First-principles data

the gas-phase dissociative ionization e⁻ + i-C3F7CN → (CF3)2CCN + F⁺ + 2 e⁻, parent molecule: heptafluoroisobutyronitrile; B2GP-PLYP-D3(BJ)//ωB97X-D3(BJ) (remark: this method's mean absolute error is over its lab check's limit); thermodynamic energy threshold E_thr at 0 K 21.47 eV
amorphous In-Ga-Zn-O (In:Ga:Zn = 3:1:1), O atom (bonded to 2 In, 1 Ga and 1 Zn; 3.11 Å from the defect) at an O vacancy (charge 0; the missing O was bonded to 2 In and 2 Zn; nearest metals In at 1.7 Å, Zn at 2.1 Å, In at 2.2 Å, Zn at 2.6 Å and Ga at 3.2 Å); r²SCAN (remark: not checked against measurements; a learned potential made the glass; with the core hole its sign may differ); initial-state contribution to the O 1s binding energy shift from the average over O atoms in the defect-free film 0.26 eV; defect-induced initial-state shift in the O 1s binding energy of the same atom 0.05 eV
Ge(110) surface covered with adsorbed hydrogen, reaction AsH3(g) + H* → AsH2* + H2(g) (exchange with a surface group; the two bonds swap partners) at a surface Ge atom, 1.36 nm² surface cell; transition-state theory on HSE06-D3(BJ)//r2SCAN+rVV10 (remark: not checked against measurements); log rate (base 10, s⁻¹ per free site) with the gas at 1 Torr as the initial state, at 300 °C -12.1; log rate (base 10, s⁻¹ per free site) with the gas at 1 Torr as the initial state, at 400 °C -9.8; log rate (base 10, s⁻¹ per free site) with the gas at 1 Torr as the initial state, at 500 °C -8.1; base-10 logarithm of the rate constant (s⁻¹) at 300 °C, with the adsorbed state as the initial state -4.4; base-10 logarithm of the rate constant (s⁻¹) at 400 °C, with the adsorbed state as the initial state -2.0
clean Si(001)-2×1, reaction SiH2Cl2(g) → SiHCl2* + H* (dissociative adsorption) at facing atoms of two dimer rows (bare Si and bare Si), 2.36 nm² cell; HSE06-D3(BJ)//r2SCAN+rVV10 (remark: r2SCAN+rVV10 missed its lab check on barriers; a state with two lone dangling bonds may have a lower, spin-polarized form); energy barrier measured from the adsorbed state 0.05 eV; apparent barrier referenced to separated reactants -0.57 eV; Ea,rev 1.68 eV; overall kinetic barrier (largest cumulative energy climb between any state and a later one) 0.05 eV
gaseous Hguan, name: N,N'-diisopropyl-N'',N''-dimethylguanidine; PBE0-D3(BJ)//ωB97X-D3(BJ); VIE 7.73 eV; adiabatic ionization energy (AIE) 6.95 eV
initially clean TiN(100) after adsorption of 16.8 O atoms per nm², reaction 1/2 O2(g) → O(surface), 0.71 nm² surface cell; rev-vdW-DF2//r2SCAN+rVV10 (remark: not checked against measurements; a rebuilt layer, which a real surface needn't reach; the slab may be too thin); integral reaction energy at this coverage, averaged from zero coverage -3.10 eV; avg. reaction energy, initial coverage 11.2 nm⁻², final coverage as stated -3.22 eV
Sr/Ti co-substituted wurtzite GaN with cation-site fractions of 4.17% Sr and 4.17% Ti, zero stress, one Ga44Sr2Ti2N48 special quasirandom structure (SQS), single-domain; HSE (remark: the same calculation in r2SCAN+rVV10 missed its lab check); piezoelectric modulus d33 3.2 pm/V; piezoelectric modulus d31 -1.5 pm/V; piezoelectric modulus d15 -3.2 pm/V; effective thin-film piezoelectric constant d33,f, clamped in plane, along c 2.31 pm/V
gaseous AsCl2(OtBu), name: (tert-butoxy)dichloroarsine; ωB97M-V//ωB97X-D3(BJ); contribution of arsenic 4p atomic orbitals to the molecular orbital holding the excess electron in the relaxed anion 72 %; contribution of chlorine 3p atomic orbitals to the molecular orbital holding the excess electron in the relaxed anion 18 %; contribution of oxygen 2p atomic orbitals to the molecular orbital holding the excess electron in the relaxed anion 4 %; RMS orbital radius of the additional electron in the relaxed negative ion 1.9 angstrom
adlayer of TiCp on Si-terminated C49-TiSi2(021) (axes a < c < b), surface cell area 1.9 nm²; optB88-vdW//rev-vdW-DF2 (remark: not checked against measurements); mean reaction energy per adsorbate for forming the adlayer from Ti(s), CH4(g) and H2(g), at 3.7 nm⁻² 3.50 eV; mean reaction energy per adsorbate for forming the adlayer from Ti(s), CH4(g) and H2(g), at 4.2 nm⁻² 3.72 eV
rutile TiO2, (100) film at -3% biaxial strain, space group Pnnm, the ideal rutile cell's axes; PBEsol on r2SCAN+rVV10 geometries (remark: not checked against measurements); mean Born effective charge Z*aa of Ti 6.39 e; average Born dynamical charge of Ti along b 5.80 e; mean Z*cc(Ti) 7.63 e; mean Born effective charge Z*aa of O -3.20 e; average Born dynamical charge of O along b -2.90 e; mean Z*cc(O) -3.82 e
amorphous In-Zn oxide (In:Zn = 1:1), O atom (of a hydroxyl; neighbours Zn at 2.02 Å (which has 4 O), In at 2.21 Å (6 O), Zn at 2.27 Å (5 O); H at 0.990 Å; 0.99 Å from the defect) at interstitial H (charge +1; as a hydroxyl; nearest metals Zn at 2.4 Å, In at 2.5 Å, Zn at 2.6 Å, In at 2.6 Å and In at 2.7 Å); r2SCAN with a full core hole (remark: such values missed their lab check; a learned potential made the glass); E_onset(with defect) − E_onset(without defect) for the same atom's O K-edge absorption 1.47 eV; O K-edge XAS centroid shift vs. the same atom in the defect-free structure 0.92 eV
subsurface interstitial H under the Ru/Si-terminated CsCl-type RuSi(110) surface, 1.4 × 10¹⁴ H atoms/cm², most stable position in the 2.15–4.3 Å depth range; rev-vdW-DF2; frequency ν of the softest of the three localized H modes with the host held fixed 699 cm⁻¹; middle of the three vibrational frequencies of H (host atoms fixed) 1115 cm⁻¹; vibrational wavenumber of H in the frozen host (highest of its three modes) 1730 cm⁻¹
α-cristobalite SiO2(101) surface with 4.9 single silanol groups per nm², ordered monolayer of the silanetriol C11H27NO3Si (O-H* + R-Si(OH)3 → O-Si(OH)2R* + H2O, R = 11-aminoundecyl); rev-vdW-DF2 (remark: this kind of calculation missed its lab check; the silanes aren't cross-linked); more stable of the coverages 2.45 and 4.9 by energy per molecule 2.45 molecules/nm²
isolated Mo adatom on Cu(100) with 25% Pb in the top layer; RPBE (remark: not checked against measurements; the adatom is metastable, as it's lower once it enters or rearranges the surface; it may sink or react before it hops; functionals disagree on its spin; the added element's arrangement is assumed); minimum activation energy for surface diffusion by hopping 0.377 eV; E_exch, barrier for swapping with a top-layer atom 0.332 eV
amorphous In-Ga-Zn-O (In:Ga:Zn = 5:1:3), Zn atom (bonded to 4 O; 3.51 Å from the defect) at an O vacancy holding one H (charge -1; as H on metal; the missing O was bonded to 2 In, 1 Ga and 1 Zn; nearest metals In at 1.8 Å, In at 1.9 Å, In at 2.7 Å, In at 3.3 Å and Ga at 3.6 Å); r²SCAN (remark: such values missed their lab check; a learned potential made the glass; it may ionize in a larger cell; metals trap two of the electrons, and in HSE06 such forms are almost never as stable as charge +1); C_Q (e²qQ/h) of ⁶⁷Zn 11.7 MHz; EFG asymmetry parameter η 0.88
wurtzite AlN with Y on 33.3% of the cation sites, (0001) film at +1% biaxial strain, one quasi-random Al32Y16N48 cell; DFT-LDA (remark: not checked against measurements); longitudinal sound velocity v33^D 7.84 km s⁻¹
H_O in a stack of (010)-oriented m-ZrO2 between (001)-oriented TiN electrodes with an O excess of 5.5 nm⁻², in the m-ZrO2 dielectric, 10.0 Å from the terminating plane of the electrode at interface 1, first shell of 3 Zr, density per area 9.2×10¹³ cm⁻²; LAK (remark: one site in one model); q at EF of the electrode 1 e; Bader electron transfer from the defect to the electrode 0.37; Bader charge of the H atom -0.66 e
InGaZnO4 with an amorphous structure, Ga atom (bonded to 5 O; 3.12 Å from the defect) at interstitial H (charge -1; as H on metal; nearest metals Zn at 1.6 Å, Zn at 1.7 Å, Zn at 3.0 Å, Ga at 3.1 Å and Zn at 3.2 Å); HSE06 on r2SCAN geometries (remark: such values missed their lab check; a learned potential made the glass; usually not the lowest form at this charge); ⁷¹Ga C_Q -14.4 MHz
Ni/Si-terminated NiSi(111) with one Si atom 2.5 Å below the surface replaced by S, axis convention b < a < c; r2SCAN+rVV10 on rescaled rev-vdW-DF2 geometries (remark: the same calculation in rev-vdW-DF2 missed its lab check on pure metals); formation energy of substitutional S on the Si site relative to H2S(g) − H2(g) and Si(s) 1.00 eV; E_segr from a like site at 4.9 Å depth to this site (negative if exothermic) -0.01 eV
zinc-blende GaP in F-43m, interstitial H, charge 0, spin 1/2, about C3v symmetry, nucleus: Ga with 4 P at 2.36 Å, 3.87 Å from the atom with the most spin, mean of 3 alike; DD-PBE0 on HSE06 geometries (remark: this charge is never the stable one); net spin within the atom's Voronoi cell 0.015 electrons
amorphous In-Ga-Zn oxide (In:Ga:Zn = 1:3:6), O vacancy (charge +1; the missing O was bonded to 1 Ga and 2 Zn; nearest metals Zn at 1.7 Å, Ga at 1.7 Å, Zn at 2.3 Å, Zn at 2.6 Å and Ga at 3.3 Å); HSE06 on r2SCAN geometries (remark: not checked against measurements; a learned potential made the glass; this form is never the stable one in HSE06); second-moment width √M2 of the full In, Ga and H ESR hyperfine envelope 61.8 mT; standard deviation of the full EPR spectrum due to In, Ga and H hyperfine splittings excluding the largest-contributing nucleus 3.4 mT; unpaired-spin participation ratio relative to the cell size (about 150 atoms) 0.045
gaseous Hf(CF3)(OMe)3⁻, doublet, anion of: trimethoxo(trifluoromethyl)hafnium; ωB97X-D3(BJ) (remark: the ion is at best metastable); central atom–ligand distance d(Hf–C) 2.409 angstrom; central atom–ligand distance d(Hf–O) 1.986 angstrom; θ_min(C–Hf–O) 84 °; largest carbon–hafnium–oxygen bond angle 149 °; smallest O–Hf–O valence angle 103 °; θ_max(O–Hf–O) 145 °
monoclinic Ga₂O₃, Tc on the Ga site, gallium site having 4 oxygen neighbours, mean distance 1.84 Å, excess of spin-up over spin-down worth 1 μB at charge +3 and 2 μB at charge +2, charge +2 relaxed to a metastable form; HSE (remark: the host also self-traps holes; such energies were too low in their lab check); vertical photoionization energy for hole emission from charge state +3 2.17 eV
gas-phase dissociative ionization e⁻ + Al(iPr)Cl → Al(iPr) + Cl⁺ + 2 e⁻; r2SCAN-D4//ωB97X-D3(BJ) (remark: not checked against measurements); thermodynamic energy threshold E_thr at 0 K 17.05 eV
the reaction Rh(acac)3* → Rh(acac)2* + acac* on Rh(111) precovered with 2.5 CH3 per nm², 1.57 nm² cell, acac: acetylacetonate; rev-vdW-DF2 (remark: this method missed its lab check on clean surfaces' barriers; the layer rearranges into a higher form than its reference, and a lower one may exist; the search may have missed a lower arrangement of the layer; DFT didn't follow the whole path; the saddle is mainly another motion than the bond's breaking; the clean surface's value is doubtful); ΔETS relative to the clean surface (gas-phase reference for both) 0.45 eV
gas-phase reaction LaCp3(PMe3) → LaCp3 + PMe3; PBE0-D3(BJ); initial-state La-P bond length for the ligand that is lost 3.067 angstrom; sum of Wiberg-Mayer bond orders to the leaving ligand 0.45; relaxed force constant of the bond that breaks 56 N/m; Q_Bader(L), L = leaving ligand, reactant geometry 0.09 e; vertical bond dissociation energy, electronic energy only 103 kJ/mol
t-phase (P42/nmc) HfO2 containing 6.25 at.% Al on a cation basis and compensating V_O on 1.56% of the O sites, with Al successively filling adjacent cation planes parallel to (001) of the polar phase, no external stress, supercell composition Hf30Al2O63; r²SCAN (remark: not checked against measurements; the tetragonal cell is distorted, and is tetragonal only on average); direction-averaged optical permittivity 4.60
interstitial Y in amorphous Si4O5N2, charge state q = +1, lowest-energy site per supercell, averaged over supercells; r²SCAN (remark: a learned potential made the glass); Bader charge of Y 2.28 e; total magnetisation 0 μB
TiRh3 in Pm-3m, r2SCAN lattice parameters and atomic positions; PBEsol + Boltzmann transport with a constant relaxation time (remark: the same calculation in r2SCAN missed its lab check on Hall coefficients for a constant mean free path); 295 K ordinary Hall coeff. (low field, − for electrons, + for holes) 2.00 ×10⁻¹⁰ m³/C
AlN(0001), with NH2 on three in four of the top Al atoms and NH3 on the rest, reaction Mo(cht)(CO)3 → Mo(cht)(CO)2* + CO (Mo(cht)(CO)3 = tricarbonyl(cycloheptatriene)molybdenum), 1.00 nm² cell; ωB97M-V//r2SCAN+rVV10 (remark: r2SCAN+rVV10 missed its lab check on barriers; the polar slab has an unscreened field); reaction barrier from the adsorbed state 1.61 eV; transition-state energy referenced to the reactants at infinite separation 0.84 eV
β-ZrF4 (100) surface, top Zr atom (originally bonded to 6 F) carrying 2 py (py = pyridine), 1.54 nm² surface cell; r2SCAN+rVV10 (remark: a state may be metastable); Bader charge of the Zr atom 2.85 e; summed ligand Bader charge 0.32 e; distance the Zr atom is displaced outwards -0.03 angstrom; shortest Zr-surface bond distance, d_min 2.06 angstrom; residual coordination number of the Zr atom to the surface 6
ZrO2:Nb,N (P21/c monoclinic) with 12.5% cation-site Nb and 6.25% anion-site N, no applied stress, one SQS realization with cell contents Zr28Nb4O60N4; r2SCAN+rVV10; ⟨Z*⟩ of Nb 6.12 e; ⟨Z*⟩ of Zr 5.37 e; ⟨Z*⟩ of O -2.70 e; ⟨Z*⟩ of N -3.23 e